First-principles data

Calculations on Y6As5F (C2/m) with r2SCAN yield a ⟨V_Bader⟩(Y) of 16.2 Å^3, a ⟨V_Bader⟩(As) of 33.7 Å^3 and a ⟨V_Bader⟩(F) of 18.2 Å^3. Calculations on Sr5Ge4 (Pnma) with r2SCAN yield a ⟨V_Bader⟩(Sr) of 22.3 Å^3 and a ⟨V_Bader⟩(Ge) of 42.6 Å^3. Calculations on C6H8Cl2CuN4 (P-1) with r²SCAN+rVV10 yield a ⟨V_Bader⟩(Cu) of 10.7 Å^3, a ⟨V_Bader⟩(C) of 10.5 Å^3, a ⟨V_Bader⟩(N) of 11.5 Å^3, a ⟨V_Bader⟩(H) of 5.0 Å^3 and a ⟨V_Bader⟩(Cl) of 28.8 Å^3. With r²SCAN+U, we obtain for Ce2Te4O11 (C2/c) a ⟨V_Bader⟩(Ce) of 17.0 Å^3, a ⟨V_Bader⟩(Te) of 18.4 Å^3 and a ⟨V_Bader⟩(O) of 14.6 Å^3. With r2SCAN, we obtain for trinickel boride (Cmcm) a ⟨V_Bader⟩(Ni) of 9.9 Å^3 and a ⟨V_Bader⟩(B) of 6.8 Å^3. With r²SCAN+rVV10, we obtain for Ba3ScP3 (P21/c) a ⟨V_Bader⟩(Ba) of 30.1 Å^3, a ⟨V_Bader⟩(Sc) of 12.0 Å^3 and a ⟨V_Bader⟩(P) of 42.2 Å^3. Calculations on EuCl2·2H2O (C2/c) with r²SCAN+rVV10 yield a ⟨V_Bader⟩(Eu) of 19.2 Å^3, a ⟨V_Bader⟩(O) of 15.8 Å^3, a ⟨V_Bader⟩(H) of 1.9 Å^3 and a ⟨V_Bader⟩(Cl) of 28.7 Å^3. Calculations on MnTaTe2 (Cmce) with r²SCAN+rVV10 yield a ⟨V_Bader⟩(Mn) of 12.3 Å^3, a ⟨V_Bader⟩(Ta) of 16.5 Å^3 and a ⟨V_Bader⟩(Te) of 33.9 Å^3. With r2SCAN, we obtain for α-calcium pentafluoroaluminate a ⟨V_Bader⟩(Ca) of 11.5 Å^3, a ⟨V_Bader⟩(Al) of 3.0 Å^3 and a ⟨V_Bader⟩(F) of 15.3 Å^3. With r²SCAN+rVV10, we obtain for Rb4CuAuP2 (C2/m) a ⟨V_Bader⟩(Rb) of 27.8 Å^3, a ⟨V_Bader⟩(Cu) of 22.0 Å^3, a ⟨V_Bader⟩(Au) of 31.6 Å^3 and a ⟨V_Bader⟩(P) of 34.1 Å^3. With r2SCAN, we obtain for HfZr2O (Pnna) a ⟨V_Bader⟩(Hf) of 21.9 Å^3, a ⟨V_Bader⟩(Zr) of 19.4 Å^3 and a ⟨V_Bader⟩(O) of 10.4 Å^3. Calculations on LiBiHg2S4 (I-42m) with r²SCAN+rVV10 yield a ⟨V_Bader⟩(Li) of 3.6 Å^3, a ⟨V_Bader⟩(Bi) of 27.7 Å^3, a ⟨V_Bader⟩(Hg) of 25.4 Å^3 and a ⟨V_Bader⟩(S) of 30.8 Å^3. With r2SCAN, we obtain for Sr2YbReO6 (Fm-3m) a ⟨V_Bader⟩(Sr) of 17.4 Å^3, a ⟨V_Bader⟩(Yb) of 11.7 Å^3, a ⟨V_Bader⟩(Re) of 9.6 Å^3 and a ⟨V_Bader⟩(O) of 13.7 Å^3. Calculations on C18H21N (P-1) with r²SCAN+rVV10 yield a ⟨V_Bader⟩(C) of 8.9 Å^3, a ⟨V_Bader⟩(H) of 6.7 Å^3 and a ⟨V_Bader⟩(N) of 24.7 Å^3. With r2SCAN, we obtain for KLiO (Cmce) a ⟨V_Bader⟩(K) of 19.6 Å^3, a ⟨V_Bader⟩(Li) of 3.2 Å^3 and a ⟨V_Bader⟩(O) of 20.9 Å^3. Calculations on Mn3Co4Sb (I4/mmm) with r2SCAN yield a ⟨V_Bader⟩(Mn) of 10.8 Å^3, a ⟨V_Bader⟩(Co) of 12.5 Å^3 and a ⟨V_Bader⟩(Sb) of 16.9 Å^3. With r²SCAN+rVV10, we obtain for KLiLaTe4 (P4/nmm) a ⟨V_Bader⟩(K) of 21.9 Å^3, a ⟨V_Bader⟩(Li) of 3.9 Å^3, a ⟨V_Bader⟩(La) of 22.4 Å^3 and a ⟨V_Bader⟩(Te) of 42.3 Å^3. With r²SCAN+rVV10, we obtain for Rb10Te4S (I4/m) a ⟨V_Bader⟩(Rb) of 32.6 Å^3, a ⟨V_Bader⟩(Te) of 68.9 Å^3 and a ⟨V_Bader⟩(S) of 49.2 Å^3. Calculations on Fe5Ni4 (I4/mmm) with r2SCAN yield a ⟨V_Bader⟩(Fe) of 11.0 Å^3 and a ⟨V_Bader⟩(Ni) of 11.7 Å^3. With r²SCAN+rVV10, we obtain for Ba3CrS5 (P63/mcm) a ⟨V_Bader⟩(Ba) of 24.8 Å^3, a ⟨V_Bader⟩(Cr) of 9.8 Å^3 and a ⟨V_Bader⟩(S) of 27.1 Å^3. With r2SCAN, we obtain for LaRh2SnAs (P4/nmm) a ⟨V_Bader⟩(La) of 21.8 Å^3, a ⟨V_Bader⟩(Rh) of 20.5 Å^3, a ⟨V_Bader⟩(Sn) of 21.3 Å^3 and a ⟨V_Bader⟩(As) of 18.0 Å^3. With r²SCAN+rVV10, we obtain for Si2Se3S (Cm) a ⟨V_Bader⟩(Si) of 7.6 Å^3, a ⟨V_Bader⟩(Se) of 37.8 Å^3 and a ⟨V_Bader⟩(S) of 34.5 Å^3. Calculations on Pd4GeSi3 (Pm) with r2SCAN yield a ⟨V_Bader⟩(Pd) of 16.9 Å^3, a ⟨V_Bader⟩(Ge) of 14.7 Å^3 and a ⟨V_Bader⟩(Si) of 12.9 Å^3. With r2SCAN, we obtain for ThPu2C2 (R-3m) a ⟨V_Bader⟩(Th) of 20.7 Å^3, a ⟨V_Bader⟩(Pu) of 28.9 Å^3 and a ⟨V_Bader⟩(C) of 15.1 Å^3. With r²SCAN+rVV10, we obtain for RbNdTe4 (P4/nbm) a ⟨V_Bader⟩(Rb) of 29.8 Å^3, a ⟨V_Bader⟩(Nd) of 20.9 Å^3 and a ⟨V_Bader⟩(Te) of 41.7 Å^3. Calculations on ZrPdAuZn (F-43m) with r2SCAN yield a ⟨V_Bader⟩(Zr) of 13.1 Å^3, a ⟨V_Bader⟩(Pd) of 19.6 Å^3, a ⟨V_Bader⟩(Au) of 22.3 Å^3 and a ⟨V_Bader⟩(Zn) of 13.3 Å^3. Calculations on LaRh3SiB (Cmcm) with r2SCAN yield a ⟨V_Bader⟩(La) of 20.8 Å^3, a ⟨V_Bader⟩(Rh) of 19.6 Å^3, a ⟨V_Bader⟩(Si) of 13.0 Å^3 and a ⟨V_Bader⟩(B) of 7.4 Å^3. Calculations on Ba2NiUS5 (Cmc21) with r²SCAN+rVV10 yield a ⟨V_Bader⟩(Ba) of 25.8 Å^3, a ⟨V_Bader⟩(Ni) of 13.0 Å^3, a ⟨V_Bader⟩(U) of 19.4 Å^3 and a ⟨V_Bader⟩(S) of 29.0 Å^3. Calculations on Sc5Al2Bi2 (Cmce) with r2SCAN yield a ⟨V_Bader⟩(Sc) of 13.3 Å^3, a ⟨V_Bader⟩(Al) of 31.9 Å^3 and a ⟨V_Bader⟩(Bi) of 41.2 Å^3. Calculations on B2 AuCd (Pm-3m) with r2SCAN yield a ⟨V_Bader⟩(Au) of 21.6 Å^3 and a ⟨V_Bader⟩(Cd) of 16.1 Å^3. With r2SCAN, we obtain for Ni4GaP (Pmc21) a ⟨V_Bader⟩(Ni) of 11.0 Å^3, a ⟨V_Bader⟩(Ga) of 12.0 Å^3 and a ⟨V_Bader⟩(P) of 12.5 Å^3. Calculations on Rb2PbO3 (Cmc21) with r2SCAN yield a ⟨V_Bader⟩(Rb) of 26.1 Å^3, a ⟨V_Bader⟩(Pb) of 17.0 Å^3 and a ⟨V_Bader⟩(O) of 17.7 Å^3.